{"compound": "Ag dissolved in Ni at 900 K", "method": "r2SCAN", "ΔG_seg (bulk → GB) [eV]": -0.597, "segregation energy at the most favourable site [eV]": -0.917, "volume change per solute atom [Å3]": 6.73}
{"compound": "Ge dissolved in Ag at 550 K", "method": "r2SCAN", "ΔG_seg (bulk → GB) [eV]": -0.235, "segregation energy at the most favourable site [eV]": -0.431, "volume change per solute atom [Å3]": 0.09}
{"compound": "Ge dissolved in Cu at 750 K", "method": "r2SCAN", "ΔG_seg (bulk → GB) [eV]": -0.381, "segregation energy at the most favourable site [eV]": -0.565, "volume change per solute atom [Å3]": 3.68}
{"compound": "Mg in Cu at 400 K", "method": "r2SCAN", "ΔG_seg (bulk → GB) [eV]": -0.484, "segregation energy at the most favourable site [eV]": -0.618, "volume change per solute atom [Å3]": 5.38}
{"compound": "H dissolved in Cu at 450 K", "method": "r2SCAN", "ΔG_seg (bulk → GB) [eV]": -0.220, "segregation energy at the most favourable site [eV]": -0.298, "volume change per solute atom [Å3]": 2.89}
{"compound": "Cr in Cu at 450 K", "method": "r2SCAN", "ΔG_seg (bulk → GB) [eV]": -0.315, "segregation energy at the most favourable site [eV]": -0.399, "volume change per solute atom [Å3]": 3.88}
{"compound": "Ca dissolved in Al at 550 K", "method": "r2SCAN", "ΔG_seg (bulk → GB) [eV]": -1.15, "segregation energy at the most favourable site [eV]": -1.44, "volume change per solute atom [Å3]": 17.4}
{"compound": "Pd in Cu at 850 K", "method": "r2SCAN", "ΔG_seg (bulk → GB) [eV]": -0.184, "segregation energy at the most favourable site [eV]": -0.374, "volume change per solute atom [Å3]": 4.03}